## amorphous Si2N2O with 1.7 NH2, 3.4 OH and 3.4 NH per nm², reaction O-H* + Si2H6 → O-SiH2(SiH3)* + H2, 1.18 nm² cell, gas at 10 Pa
transition-state theory on HSE06-D3(BJ)//r2SCAN+rVV10 results
remark: r2SCAN+rVV10 missed its lab check on sticking probabilities; its edge-sharing tetrahedra may be unusually reactive; one patch of a glass that a learned potential made; the slab has a lower form
log10 of the net rate per site in s⁻¹, ignoring competing reactions (150 °C): -9.3
log10 of the net rate per site in s⁻¹, ignoring competing reactions (250 °C): -7.4
log10 of the net rate per site in s⁻¹, ignoring competing reactions (350 °C): -6.1
log10 of the net rate per site in s⁻¹, ignoring competing reactions (450 °C): -5.2

## a-Si₃N₄ with 4.3 NH₂/nm² and 4.3 NH/nm², reaction [C5H7O2]* + Ru(dmpd)2 → dmpd* + [C5H7O2]Ru(dmpd) (Ru(dmpd)2 = bis(2,4-dimethylpentadienyl)ruthenium) at a full inhibitor layer of acetylacetone (enol) (bound by Hacac + NH2* → C5H7O2* + NH3; 3.4 per nm²), less one molecule per cell,, 1.16 nm² cell, gas at 10 Pa
transition-state theory on ωB97M-V//r2SCAN+rVV10 results
remark: not checked against measurements; from a constrained structure, not a true saddle; its edge-sharing tetrahedra may be unusually reactive; one patch of a glass that a learned potential made; the final products' energy is unknown; the slab has a lower form; with estimated vibrations
log10 of the net rate per site in s⁻¹, ignoring competing reactions (150 °C): -79.1
log10 of the net rate per site in s⁻¹, ignoring competing reactions (250 °C): -64.4
log10 of the net rate per site in s⁻¹, ignoring competing reactions (350 °C): -54.4

## Si(100)-(2×1), with one H on each dimer atom, reaction Si-H* + HfCl4 → Si-Cl* + HfHCl3, 1.18 nm² cell, gas at 10 Pa
transition-state theory on optB88-vdW//r2SCAN+rVV10 results
remark: r2SCAN+rVV10 missed its lab check on sticking probabilities
log10 of the net rate per site in s⁻¹, ignoring competing reactions (150 °C): -8.3
log10 of the net rate per site in s⁻¹, ignoring competing reactions (250 °C): -6.7
log10 of the net rate per site in s⁻¹, ignoring competing reactions (350 °C): -5.6
log10 of the net rate per site in s⁻¹, ignoring competing reactions (450 °C): -4.9

## amorphous Al₂O₃ film surface with an areal OH density of 7.2/nm², reaction [C5H7O2]* + Ru(EtCp)2 → EtCp* + [C5H7O2]Ru(EtCp)* (Ru(EtCp)2 = bis(ethylcyclopentadienyl)ruthenium) at a full inhibitor layer of acetylacetone (enol) (bound by Hacac + OH* → C5H7O2* + H2O; 3.6 per nm²), 1.11 nm² cell, gas at 10 Pa
transition-state theory on optB88-vdW//r2SCAN+rVV10 results
remark: not checked against measurements; a surface atom is drawn up, over an unknown barrier; crowded by its periodic images; from a constrained structure, not a true saddle; one patch of a glass that a learned potential made; the final products' energy is unknown; the slab has a lower form; with estimated vibrations
log10 of the net rate per site in s⁻¹, ignoring competing reactions (150 °C): -39.6
log10 of the net rate per site in s⁻¹, ignoring competing reactions (250 °C): -32.5
log10 of the net rate per site in s⁻¹, ignoring competing reactions (350 °C): -27.7